Simulation summary

4H-silicon carbide (space group P6_3mc, No. 186), Zr atom occupying a C lattice site (Zr_C), 4H, C(k) site, q = +2, off-center Zr, no phonon-carrier scattering, n_def = 1×10²⁰ cm⁻³ / r2SCAN + T-matrix and Boltzmann transport (remark: this method missed its lab check on dopants that give free carriers; the defect's scattering is probably a little low) / mean phonon-defect scattering rate from the force-constant change alone (2 THz): 0.63 ns⁻¹ / mean phonon-defect scattering rate from the force-constant change alone (3 THz): 4.1 ns⁻¹ / mean phonon-defect scattering rate from the force-constant change alone (4 THz): 29 ns⁻¹ / mean phonon-defect scattering rate from the force-constant change alone (6 THz): 140 ns⁻¹ / mean phonon-defect scattering rate from the force-constant change alone (8 THz): 190 ns⁻¹ / mean phonon-defect scattering rate from the force-constant change alone (12 THz): 230 ns⁻¹
wurtzite AlN (space group P63mc), Sr on Al's site, charge -1, no free-carrier scattering, 1e20 defects/cm³ / HSE06 (partly with r2SCAN force constants) + T-matrix and Boltzmann transport (remark: the same calculation in r2SCAN missed its lab check on dopants that give free carriers; the defect's scattering is probably a little low) / mean phonon-defect scattering rate from the force-constant change alone (2 THz): 1.6 ns⁻¹ / mean phonon-defect scattering rate from the force-constant change alone (3 THz): 14 ns⁻¹ / mean phonon-defect scattering rate from the force-constant change alone (4 THz): 160 ns⁻¹ / mean phonon-defect scattering rate from the force-constant change alone (6 THz): 160 ns⁻¹ / mean phonon-defect scattering rate from the force-constant change alone (8 THz): 110 ns⁻¹ / mean phonon-defect scattering rate from the force-constant change alone (12 THz): 59 ns⁻¹
zinc-blende GaAs (space group F-43m), Ti on Ga's site, charge +1, no free-carrier scattering, 1e20 defects/cm³ / r2SCAN + T-matrix and Boltzmann transport (remark: this method missed its lab check on dopants that give free carriers; the defect's scattering is probably a little low) / mean phonon-defect scattering rate from the force-constant change alone (0.5 THz): 0.050 ns⁻¹ / mean phonon-defect scattering rate from the force-constant change alone (1 THz): 1.0 ns⁻¹ / mean phonon-defect scattering rate from the force-constant change alone (1.5 THz): 7.9 ns⁻¹ / mean phonon-defect scattering rate from the force-constant change alone (2 THz): 37 ns⁻¹ / mean phonon-defect scattering rate from the force-constant change alone (3 THz): 36 ns⁻¹ / mean phonon-defect scattering rate from the force-constant change alone (4 THz): 6.1 ns⁻¹
cubic BAs (space group F-43m), F on As's site, charge -1, 1 unpaired electron, F relaxed off the site, no free-carrier scattering, 1e20 defects/cm³ / r2SCAN + T-matrix and Boltzmann transport (remark: this method missed its lab check on dopants that give free carriers; leaves out scattering by the defect's spin or reorientation) / mean phonon-defect scattering rate from the force-constant change alone (1.5 THz): 1.3 ns⁻¹ / mean phonon-defect scattering rate from the force-constant change alone (2 THz): 23 ns⁻¹ / mean phonon-defect scattering rate from the force-constant change alone (3 THz): 36 ns⁻¹ / mean phonon-defect scattering rate from the force-constant change alone (4 THz): 110 ns⁻¹ / mean phonon-defect scattering rate from the force-constant change alone (6 THz): 80 ns⁻¹ / mean phonon-defect scattering rate from the force-constant change alone (8 THz): 78 ns⁻¹
rutile tin dioxide, Ga atom occupying a Sn lattice site (Ga_Sn), N_defect = 1e20 cm^-3, charge state -1, free-carrier scattering omitted / HSE06 (partly with r2SCAN force constants) + T-matrix and Boltzmann transport (remark: the same calculation in r2SCAN missed its lab check on dopants that give free carriers; the defect's scattering is probably a little low) / mean phonon-defect scattering rate from the force-constant change alone (1.5 THz): 0.28 ns⁻¹ / mean phonon-defect scattering rate from the force-constant change alone (2 THz): 0.93 ns⁻¹ / mean phonon-defect scattering rate from the force-constant change alone (3 THz): 7.9 ns⁻¹ / mean phonon-defect scattering rate from the force-constant change alone (4 THz): 31 ns⁻¹ / mean phonon-defect scattering rate from the force-constant change alone (6 THz): 33 ns⁻¹ / mean phonon-defect scattering rate from the force-constant change alone (8 THz): 44 ns⁻¹
diamond cubic Si (space group Fd-3m), interstitial Fe, neutral, 2 unpaired electrons, 1e20 defects/cm³ / HSE06 (partly with r2SCAN force constants) + T-matrix and Boltzmann transport (remark: the same calculation in r2SCAN missed its lab check; leaves out scattering by the defect's spin or reorientation; from a small supercell, whose images affect the defect strongly) / mean phonon-defect scattering rate from the force-constant change alone (1 THz): 0.0020 ns⁻¹ / mean phonon-defect scattering rate from the force-constant change alone (1.5 THz): 0.014 ns⁻¹ / mean phonon-defect scattering rate from the force-constant change alone (2 THz): 0.070 ns⁻¹ / mean phonon-defect scattering rate from the force-constant change alone (3 THz): 1.6 ns⁻¹ / mean phonon-defect scattering rate from the force-constant change alone (4 THz): 19 ns⁻¹ / mean phonon-defect scattering rate from the force-constant change alone (6 THz): 38 ns⁻¹
β-Ga2O3 (space group C2/m), Ti on Ga's site, octahedral Ga site, charge +1, no free-carrier scattering, 1e20 defects/cm³ / PBEsol (partly with r2SCAN force constants) + T-matrix and Boltzmann transport (remark: the same calculation in r2SCAN missed its lab check on dopants that give free carriers; the defect's scattering is probably a little low; the change in the bonds probably reaches beyond the atoms calculated; the longest shear waves are probably too slow) / mean phonon-defect scattering rate from the force-constant change alone (1 THz): 0.076 ns⁻¹
cubic diamond (carbon), substitutional Mo atom (Mo_C), neutral defect with 2 unpaired electrons, concentration 1 × 10²⁰ cm⁻³ / r2SCAN + T-matrix and Boltzmann transport (remark: this method missed its lab check; leaves out scattering by the defect's spin or reorientation) / mean phonon-defect scattering rate from the force-constant change alone (4 THz): 0.61 ns⁻¹ / mean phonon-defect scattering rate from the force-constant change alone (6 THz): 3.6 ns⁻¹ / mean phonon-defect scattering rate from the force-constant change alone (8 THz): 15 ns⁻¹ / mean phonon-defect scattering rate from the force-constant change alone (12 THz): 330 ns⁻¹ / mean phonon-defect scattering rate from the force-constant change alone (16 THz): 180 ns⁻¹ / mean phonon-defect scattering rate from the force-constant change alone (24 THz): 120 ns⁻¹
alpha-Al2O3 (space group R-3c), Hf on Al's site, charge +1, no free-carrier scattering, 1e20 defects/cm³ / r2SCAN + T-matrix and Boltzmann transport (remark: this method missed its lab check on dopants that give free carriers; the defect's scattering is probably a little low) / mean phonon-defect scattering rate from the force-constant change alone (2 THz): 0.30 ns⁻¹ / mean phonon-defect scattering rate from the force-constant change alone (3 THz): 1.7 ns⁻¹ / mean phonon-defect scattering rate from the force-constant change alone (4 THz): 6.4 ns⁻¹ / mean phonon-defect scattering rate from the force-constant change alone (6 THz): 75 ns⁻¹ / mean phonon-defect scattering rate from the force-constant change alone (8 THz): 110 ns⁻¹ / mean phonon-defect scattering rate from the force-constant change alone (12 THz): 120 ns⁻¹
3C-gallium phosphide, C atom occupying a P lattice site (C_P), N_defect = 1e20 cm^-3, charge state -1, free-carrier scattering omitted / HSE06 (partly with r2SCAN force constants) + T-matrix and Boltzmann transport (remark: the same calculation in r2SCAN missed its lab check on dopants that give free carriers; the defect's scattering is probably a little low) / mean phonon-defect scattering rate from the force-constant change alone (0.5 THz): 0.00089 ns⁻¹ / mean phonon-defect scattering rate from the force-constant change alone (1 THz): 0.023 ns⁻¹ / mean phonon-defect scattering rate from the force-constant change alone (1.5 THz): 0.20 ns⁻¹ / mean phonon-defect scattering rate from the force-constant change alone (2 THz): 1.2 ns⁻¹ / mean phonon-defect scattering rate from the force-constant change alone (3 THz): 20 ns⁻¹
zinc blende boron nitride, Mg atom occupying a B lattice site (Mg_B), defect conc. 1E20/cm3, q = +1, 2 unpaired e⁻, excl. free-carrier scattering / r2SCAN + T-matrix and Boltzmann transport (remark: this method missed its lab check on dopants that give free carriers; the defect's scattering is probably a little low; leaves out scattering by the defect's spin or reorientation; rough, as its spin state depends on the k-points; sensitive to a small gap between the defect's levels) / mean phonon-defect scattering rate from the force-constant change alone (3 THz): 0.36 ns⁻¹ / mean phonon-defect scattering rate from the force-constant change alone (4 THz): 1.3 ns⁻¹ / mean phonon-defect scattering rate from the force-constant change alone (6 THz): 8.3 ns⁻¹ / mean phonon-defect scattering rate from the force-constant change alone (8 THz): 44 ns⁻¹ / mean phonon-defect scattering rate from the force-constant change alone (12 THz): 250 ns⁻¹ / mean phonon-defect scattering rate from the force-constant change alone (16 THz): 130 ns⁻¹
MgO (magnesium oxide) (space group Fm-3m, No. 225), C atom occupying an O lattice site (C_O), neutral defect with 2 unpaired electrons, concentration 1 × 10²⁰ cm⁻³ / PBEsol (partly with r2SCAN force constants) + T-matrix and Boltzmann transport (remark: the same calculation in r2SCAN missed its lab check; leaves out scattering by the defect's spin or reorientation; the change in the bonds probably reaches beyond the atoms calculated) / mean phonon-defect scattering rate from the force-constant change alone (2 THz): 0.55 ns⁻¹ / mean phonon-defect scattering rate from the force-constant change alone (3 THz): 3.0 ns⁻¹ / mean phonon-defect scattering rate from the force-constant change alone (4 THz): 11 ns⁻¹ / mean phonon-defect scattering rate from the force-constant change alone (6 THz): 57 ns⁻¹ / mean phonon-defect scattering rate from the force-constant change alone (8 THz): 95 ns⁻¹ / mean phonon-defect scattering rate from the force-constant change alone (12 THz): 120 ns⁻¹
zinc blende boron phosphide (space group F-43m, No. 216), N atom occupying a P lattice site (N_P), charge state 0, 1×10²⁰ defects per cm³ / r2SCAN + T-matrix and Boltzmann transport (remark: this method missed its lab check) / mean phonon-defect scattering rate from the force-constant change alone (1.5 THz): 0.0028 ns⁻¹ / mean phonon-defect scattering rate from the force-constant change alone (2 THz): 0.0092 ns⁻¹ / mean phonon-defect scattering rate from the force-constant change alone (3 THz): 0.053 ns⁻¹ / mean phonon-defect scattering rate from the force-constant change alone (4 THz): 0.20 ns⁻¹ / mean phonon-defect scattering rate from the force-constant change alone (6 THz): 1.7 ns⁻¹ / mean phonon-defect scattering rate from the force-constant change alone (8 THz): 10 ns⁻¹
hexagonal gallium nitride, Sr atom occupying a Ga lattice site (Sr_Ga), N_defect = 1e20 cm^-3, charge state -1, free-carrier scattering omitted / PBEsol (partly with r2SCAN force constants) + T-matrix and Boltzmann transport (remark: the same calculation in r2SCAN missed its lab check on dopants that give free carriers; the defect's scattering is probably a little low; from a small supercell, whose images affect the defect strongly) / mean phonon-defect scattering rate from the force-constant change alone (1 THz): 0.32 ns⁻¹ / mean phonon-defect scattering rate from the force-constant change alone (1.5 THz): 2.0 ns⁻¹ / mean phonon-defect scattering rate from the force-constant change alone (2 THz): 10 ns⁻¹ / mean phonon-defect scattering rate from the force-constant change alone (3 THz): 210 ns⁻¹ / mean phonon-defect scattering rate from the force-constant change alone (4 THz): 69 ns⁻¹ / mean phonon-defect scattering rate from the force-constant change alone (6 THz): 35 ns⁻¹
diamond-cubic Ge (space group Fd-3m), Y on Ge's site, charge -1, Y relaxed off the site, no free-carrier scattering, 1e20 defects/cm³ / r2SCAN + T-matrix and Boltzmann transport (remark: this method missed its lab check on dopants that give free carriers; rough, as an atom is too loosely held to be harmonic) / mean phonon-defect scattering rate from the force-constant change alone (0.5 THz): 0.42 ns⁻¹ / mean phonon-defect scattering rate from the force-constant change alone (1 THz): 170 ns⁻¹ / mean phonon-defect scattering rate from the force-constant change alone (1.5 THz): 43 ns⁻¹ / mean phonon-defect scattering rate from the force-constant change alone (2 THz): 130 ns⁻¹ / mean phonon-defect scattering rate from the force-constant change alone (3 THz): 110 ns⁻¹ / mean phonon-defect scattering rate from the force-constant change alone (4 THz): 80 ns⁻¹
zinc-blende GeSi (space group F-43m), W on Ge's site, ordered model, neutral, 2 unpaired electrons, 1e20 defects/cm³ / PBEsol (partly with r2SCAN force constants) + T-matrix and Boltzmann transport (remark: the same calculation in r2SCAN missed its lab check; leaves out scattering by the defect's spin or reorientation; from a small supercell, whose images affect the defect strongly; the real, disordered material conducts heat much less well) / mean phonon-defect scattering rate from the force-constant change alone (0.5 THz): 0.035 ns⁻¹ / mean phonon-defect scattering rate from the force-constant change alone (1 THz): 0.61 ns⁻¹ / mean phonon-defect scattering rate from the force-constant change alone (1.5 THz): 3.9 ns⁻¹ / mean phonon-defect scattering rate from the force-constant change alone (2 THz): 35 ns⁻¹ / mean phonon-defect scattering rate from the force-constant change alone (3 THz): 76 ns⁻¹ / mean phonon-defect scattering rate from the force-constant change alone (4 THz): 57 ns⁻¹